{"formula": "stannite-type CuMn2InSe4", "sg": "I-42m, #121", "case": "(001) in-plane biaxial strain of -0.75%", "xc": "LDA", "net magnetization [Bohr magnetons per atom]": 0.00}
{"formula": "MnCo5Ni2", "sg": "I4/mmm, #139", "case": "at the lattice parameters of MnCo5Pt2", "xc": "r2SCAN+rVV10", "net magnetization [Bohr magnetons per atom]": 1.82}
{"formula": "Co2AgAl2", "sg": "Cm, #8", "xc": "HISS", "net magnetization [Bohr magnetons per atom]": 0.75}
{"formula": "RhPd", "sg": "P-6m2", "case": "on the lattice of PtPd", "xc": "PBEsol", "net magnetization [Bohr magnetons per atom]": 0.32}
{"formula": "GdNi2", "sg": "Fd-3m", "xc": "PBEsol", "net magnetization [Bohr magnetons per atom]": 0.00, "expt.": "saturation moment per atom 2.37 μB (C15 Laves (MgCu2 type))"}
{"formula": "B2 NiMn", "sg": "Pm-3m", "xc": "r2SCAN-L", "net magnetization [Bohr magnetons per atom]": 2.25}
{"formula": "V3CrSe8", "sg": "P-3m1", "xc": "rVV10", "remark": "doubtful: two programs disagree under rVV10", "net magnetization [Bohr magnetons per atom]": 0.01}
{"formula": "Cs2RuBr5Cl", "sg": "I4mm, #107", "xc": "HSE06", "net magnetization [Bohr magnetons per atom]": 0.22}
{"formula": "Co2MnNiB2", "sg": "Fmm2", "xc": "HSE06", "net magnetization [Bohr magnetons per atom]": 1.16}
{"formula": "Ba3CoO6", "sg": "C2/m, #12", "xc": "optPBE-vdW", "net magnetization [Bohr magnetons per atom]": 0.30}
{"formula": "TaMn3S8", "sg": "R-3m", "xc": "r2SCAN+rVV10", "net magnetization [Bohr magnetons per atom]": 0.82}
{"formula": "Hf2FeCu", "sg": "Fm-3m, #225", "xc": "PBEsol", "net magnetization [Bohr magnetons per atom]": 0.08}
{"formula": "RhNiCu2", "sg": "Pmm2, #25", "xc": "PBEsol", "net magnetization [Bohr magnetons per atom]": 0.20}
{"formula": "Li3IrO4", "sg": "Cmmm, #65", "xc": "AM05+SOC", "remark": "not the ground state", "net magnetization [Bohr magnetons per atom]": 0.01}
{"formula": "NiWF6", "sg": "R-3, #148", "xc": "r2SCAN+SOC", "net magnetization [Bohr magnetons per atom]": 0.01}
{"formula": "iron monoaluminide (FeAl)", "sg": "Imma, #74", "case": "(001) in-plane biaxial strain of +1%", "xc": "PBEsol", "net magnetization [Bohr magnetons per atom]": 0.86}
{"formula": "BaSrIrNiO6", "sg": "F-43m, #216", "xc": "PBEsol", "net magnetization [Bohr magnetons per atom]": 0.49}
{"formula": "MnSF", "sg": "P3m1, #156", "xc": "HSE06", "remark": "not the ground state", "net magnetization [Bohr magnetons per atom]": 1.33}
{"formula": "Fe4AsP", "sg": "Imma, #74", "xc": "HSE06", "remark": "not the ground state; doubtful: the cell isn't fully relaxed", "net magnetization [Bohr magnetons per atom]": 2.14}
{"formula": "TaFeCoPb", "sg": "F-43m", "xc": "LDA", "net magnetization [Bohr magnetons per atom]": 0.50}
{"formula": "AgMnO2", "sg": "C2/m, #12", "case": "(100) in-plane biaxial strain of +1%", "xc": "HSE06", "remark": "not the ground state", "net magnetization [Bohr magnetons per atom]": 1.00}
{"formula": "MnRu", "sg": "P4/mmm, #123", "xc": "LDA", "net magnetization [Bohr magnetons per atom]": 0.00}
{"formula": "CrCoNi2", "sg": "P4/mmm, #123", "xc": "MS-PBEl", "net magnetization [Bohr magnetons per atom]": 0.93}
{"formula": "HfMnAu4", "sg": "C2/m", "case": "+3% shear strain between [010] and [100]", "xc": "HISS", "net magnetization [Bohr magnetons per atom]": 0.78}
{"formula": "CaMnCr4Se8", "sg": "F-43m, #216", "case": "uniaxial strain ε = -1% along [111]", "xc": "r2SCAN", "net magnetization [Bohr magnetons per atom]": 1.21}
{"formula": "MnCuZn6", "sg": "P4/mmm, #123", "case": "(001) in-plane biaxial strain of +2%", "xc": "HSE06", "net magnetization [Bohr magnetons per atom]": 0.48}
{"formula": "ZrCoNiSi2", "sg": "I-4m2, #119", "case": "uniaxial strain ε = +2% along [001]", "xc": "AM05", "net magnetization [Bohr magnetons per atom]": 0.00}
{"formula": "Pt7Ni", "sg": "Fm-3m", "case": "-1% biaxial strain in the (001) plane", "xc": "optB88-vdW", "remark": "doubtful", "net magnetization [Bohr magnetons per atom]": 0.22}
{"formula": "BaLaV2O5", "sg": "P4/mmm, #123", "xc": "PBEsol+U", "net magnetization [Bohr magnetons per atom]": 0.53}
{"formula": "Cu2Co2PtNi", "sg": "P4/mmm", "xc": "r2SCAN", "net magnetization [Bohr magnetons per atom]": 0.75}
{"formula": "MnCo7", "sg": "Fm-3m, #225", "xc": "LDA", "net magnetization [Bohr magnetons per atom]": 0.18}
{"formula": "GdIr2Ga2", "sg": "I4/mmm, #139", "xc": "PBEsol", "net magnetization [Bohr magnetons per atom]": 1.42}